Q: What does DFT-PBE give for the (010) surface of CdHg2Zn3Se6 (Cm) (6.3 Å film)?
A: The calculated E<sub>g</sub> is 1.3 eV.

Q: What does DFT (LDA) give for a (11-20)-oriented surface of GeSb<sub>2</sub>Sn (R3m) (7.3 Å thick layer)?
A: The calculated E<sub>g</sub> is 0.0 eV.

Task: estimate the DFT-PBE result for the (11-20) surface of Al4As3Sb (R3m) (4.1 Å film).
Answer: IP 5.5 eV

Task: estimate the revPBE result for a (10-11)-oriented surface of rubidium carbonate (P6<sub>3</sub>/mcm) (6.1 Å thick layer).
Answer: IP 2.9 eV

Task: estimate the DFT-PBE result for HfTiSi4 (F222).
Answer: near-Fermi-level density of states (DOS, window half-width ≈ 0.4 eV) 0.350 states/eV per atom

Q: What does DFT (LDA) give for a 2D sheet of S<sub>3</sub>SeW<sub>2</sub> (Pmn2<sub>1</sub>) (N = 2 layers) (remark: doubtful)?
A: The electron effective mass m* is 0.51 m_0.

Q: What does DFT-PBEsol give for the (11-20) surface of PbSiGe2 (R3m) (6.2 Å film)?
A: The near-Fermi-level density of states (DOS, window half-width ≈ 0.2 eV) is 0.437 states/eV per atom.

Q: What does DFT (LDA) give for a (010)-oriented surface of Ge<sub>2</sub>Si<sub>4</sub>W<sub>3</sub> (C2/m) (6.8 Å thick layer)?
A: The surface energy per unit area is 2.4 J/m^2.

Q: What does revPBE give for a (10-10)-oriented surface of Al<sub>2</sub>CuIr (P6<sub>3</sub>mc) (3.6 Å thick layer) (remark: doubtful: it includes the strain energy of another functional's geometry)?
A: The surface energy per unit area is 2.1 J/m^2.

Task: estimate the r²SCAN+rVV10 result for a (110)-oriented surface of Heusler Co<sub>2</sub>MnSi (Fm-3m) (5.9 Å thick layer) (remark: doubtful).
Answer: work function Φ 4.7 eV

Task: estimate the PET-OMAD-S (machine-learned potential) result for a neutral germanium-on-tin antisite in CGe<sub>3</sub>Si<sub>3</sub>Sn (P3m1) (32-atom simulation cell, with respect to the elemental phases).
Answer: formation energy E<sub>f</sub> 0.5 eV

Q: What does r²SCAN+rVV10 give for the neutral sulfur vacancy in spinel cadmium thioaluminate (supercell size: 28 atoms)?
A: The calculated widest band gap in the vicinity of the Fermi level is 1.721 eV and the calculated occupied-unoccupied gap is 1.721 eV.
Experimentally, undoped CdAl2S4 (tetragonal, I-4) has a band gap of 4.2 eV (approximate).

Q: What does DFT-PBE give for HfMoO<sub>5</sub> (Pmn2<sub>1</sub>) (remark: doubtful: it includes the strain energy of another functional's geometry)?
A: The formation energy is -2.5 eV per atom.

Q: What does rigid-ion Morse (force field) give for CaO<sub>6</sub>SrTi<sub>2</sub> (I-42m)?
A: The average volume per atom is 12 Å3/atom.

Task: estimate the DFT (r2SCAN) result for Hf substituting for Zr in Zr2N (P42/mnm) (1 in 16).
Answer: near-Fermi-level density of states (DOS, window half-width ≈ 0.4 eV) 0.449 states/eV per atom

Q: What does HSE06+D3(BJ) give for a neutral indium-on-phosphorus antisite (site 1 of 4) in Ga<sub>5</sub>InP<sub>6</sub> (Cm) (supercell size: 36 atoms) (remark: doubtful: the moment doesn't fit the electron count, so bands are partly filled on this k-mesh)?
A: The calculated widest band gap in the vicinity of the Fermi level is 0.450 eV, the calculated occupied-unoccupied gap is 0.000 eV, the total spin moment m<sub>s</sub> of the cell is 1 Bohr magnetons and the largest atomic spin magnetic moment is 0.072 Bohr magnetons.